DFT results

Crystal & Space group & System & Theory & Remark & Work function φ [eV] \\
\hline
(100)-oriented tetragonal Mg6RhAg surface & No. 139 & film 11.4 angstroms in thickness & r2SCAN & - & 4.0 \\
Y5RuAg4 & P4/mmm & (101) surface, 10.3 Å film & r2SCAN & - & 3.4 \\
(10-10)-oriented hexagonal Sc2Fe3Si surface & No. 194 & film 12.7 angstroms in thickness & HSE06 & doubtful & 3.4 \\
(10-11)-oriented rhombohedral Ta3In2Se6 surface & No. 155 & film 5.0 angstroms in thickness & PBEsol & doubtful & 4.4 \\
(11-20)-oriented rhombohedral Ba2IrNiZn6 surface & No. 166 & film 13.2 angstroms in thickness & r2SCAN+rVV10 & - & 3.3 \\
(100)-oriented tetragonal Ag4Cu3 surface & No. 107 & film 5.6 angstroms in thickness & LDA & doubtful: the cells may differ in a second way, such as a distortion that only some of them made, so their differences needn't come from the stated change & 4.6 \\
(100)-oriented tetragonal YZrBi surface & No. 129 & film 10.8 angstroms in thickness & rev-vdW-DF2 & - & 3.8 \\
MgHfZn & - & (100)-oriented slab, ~8 Å thick, outermost Mg replaced by In & HSE12s & doubtful: this k-mesh is coarse for a metal & 4.0 \\
Pd2ZnIn2 & - & (100) film, about 10 Å thick (on the ordered crystal's own axes), with Mg for the outermost In & r2SCAN & - & 3.9 \\
(101)-oriented tetragonal RuPt5Pd4 surface & No. 123 & film 10.8 angstroms in thickness & r2SCAN & - & 5.0 \\
Cs2TaBr6 & Fm-3m & (110) surface, 11.3 Å film & r2SCAN+SOC & - & 3.8 \\
(110)-oriented tetragonal Ta3W4Mo surface & No. 123 & film 4.5 angstroms in thickness & r2SCAN & - & 4.7 \\
(100)-oriented orthorhombic MgIrP surface & No. 62 & film 6.4 angstroms in thickness & r2SCAN+SOC & - & 4.4 \\
CaCu9Cd2 & - & (100)-oriented slab, ~8 Å thick, outermost Cd replaced by Ag & PBEsol & - & 4.5 \\
(110)-oriented orthorhombic Au6InSn3 surface & No. 36 & film 13.9 angstroms in thickness & r2SCAN & - & 4.5 \\
LaIrRhSnP & P4/nmm & (100) surface, 4.1 Å film & vdW-DF2 & - & 4.2 \\